[r2SCAN] ordered SrRh2In0.5Ga1.5 (P-4m2): mean Sr Bader volume = 18.0 Å³, mean Rh Bader volume = 23.2 Å³, mean In Bader volume = 19.8 Å³, mean Ga Bader volume = 16.4 Å³
[r2SCAN] Ca2Y5Fe2 (Cmce): mean Ca Bader volume = 25.7 Å³, mean Y Bader volume = 32.4 Å³, mean Fe Bader volume = 32.0 Å³
[r2SCAN] Ba2ZnN2 (I4/mmm): mean Ba Bader volume = 26.8 Å³, mean Zn Bader volume = 20.7 Å³, mean N Bader volume = 19.1 Å³
[r2SCAN] V5Mo4Mn (P4/mmm): mean V Bader volume = 11.0 Å³, mean Mo Bader volume = 17.9 Å³, mean Mn Bader volume = 15.1 Å³
[r²SCAN+U] CuMg14CoO16 (Pmmm): mean Cu Bader volume = 8.8 Å³, mean Mg Bader volume = 4.5 Å³, mean Co Bader volume = 8.9 Å³, mean O Bader volume = 13.6 Å³
[r²SCAN+U] Cu(HSeO3)2 (P2_1/c): mean Cu Bader volume = 9.6 Å³, mean H Bader volume = 1.6 Å³, mean Se Bader volume = 15.7 Å³, mean O Bader volume = 15.5 Å³
[r2SCAN] PtCu2Sn4 (R-3m): mean Pt Bader volume = 23.4 Å³, mean Cu Bader volume = 14.8 Å³, mean Sn Bader volume = 22.6 Å³
[r2SCAN] Zr2FeZn (P4/mmm): mean Zr Bader volume = 15.8 Å³, mean Fe Bader volume = 19.8 Å³, mean Zn Bader volume = 19.3 Å³
[r²SCAN+rVV10] Ba2NiAs2 (C2/m): mean Ba Bader volume = 27.7 Å³, mean Ni Bader volume = 18.0 Å³, mean As Bader volume = 31.2 Å³
[r2SCAN] BaY2Mg3 (P4/mmm): mean Ba Bader volume = 34.6 Å³, mean Y Bader volume = 25.0 Å³, mean Mg Bader volume = 35.1 Å³
[r²SCAN+rVV10] YInTe2 (Amm2): mean Y Bader volume = 16.9 Å³, mean In Bader volume = 22.7 Å³, mean Te Bader volume = 37.3 Å³
[r²SCAN+U] SrCa7Mn5Ti3O22 (P1): mean Sr Bader volume = 15.5 Å³, mean Ca Bader volume = 11.7 Å³, mean Mn Bader volume = 8.4 Å³, mean Ti Bader volume = 7.2 Å³, mean O Bader volume = 13.0 Å³
[r2SCAN] CsSeO3F (P2_1/c): mean Cs Bader volume = 35.9 Å³, mean Se Bader volume = 8.9 Å³, mean O Bader volume = 19.1 Å³, mean F Bader volume = 17.3 Å³
[r2SCAN] TiPt9Ga2 (P4/mmm): mean Ti Bader volume = 8.6 Å³, mean Pt Bader volume = 16.7 Å³, mean Ga Bader volume = 10.4 Å³
[r2SCAN] K2Cl3F6 (P-1): mean K Bader volume = 19.5 Å³, mean Cl Bader volume = 23.5 Å³, mean F Bader volume = 15.3 Å³
[r2SCAN] Sr2RhZn5 (I4mm): mean Sr Bader volume = 21.9 Å³, mean Rh Bader volume = 25.8 Å³, mean Zn Bader volume = 23.4 Å³
[r2SCAN] Mg4PtAg (C2/m): mean Mg Bader volume = 7.2 Å³, mean Pt Bader volume = 42.8 Å³, mean Ag Bader volume = 37.9 Å³
[r2SCAN] VCoSi (F-43m): mean V Bader volume = 9.8 Å³, mean Co Bader volume = 14.2 Å³, mean Si Bader volume = 14.9 Å³
[r2SCAN] Hf12Al3Sn (P4/mmm): mean Hf Bader volume = 19.6 Å³, mean Al Bader volume = 21.4 Å³, mean Sn Bader volume = 28.3 Å³
[r2SCAN] NiIr4CuGa2 (P4/mmm): mean Ni Bader volume = 9.4 Å³, mean Ir Bader volume = 17.0 Å³, mean Cu Bader volume = 9.5 Å³, mean Ga Bader volume = 9.6 Å³
[r²SCAN+rVV10] Ba2MnGaTe5 (Cmc2_1): mean Ba Bader volume = 28.4 Å³, mean Mn Bader volume = 15.0 Å³, mean Ga Bader volume = 17.8 Å³, mean Te Bader volume = 43.3 Å³
[r²SCAN+rVV10] CaAu2BiSb (P2_1/m): mean Ca Bader volume = 15.0 Å³, mean Au Bader volume = 27.1 Å³, mean Bi Bader volume = 31.4 Å³, mean Sb Bader volume = 28.0 Å³
[r2SCAN] Hf2TiAlC (P4/mmm): mean Hf Bader volume = 16.0 Å³, mean Ti Bader volume = 11.8 Å³, mean Al Bader volume = 24.9 Å³, mean C Bader volume = 14.1 Å³
[r²SCAN+rVV10] C18H17FN2O (P-1): mean C Bader volume = 10.1 Å³, mean H Bader volume = 6.6 Å³, mean O Bader volume = 14.3 Å³, mean N Bader volume = 12.8 Å³, mean F Bader volume = 15.5 Å³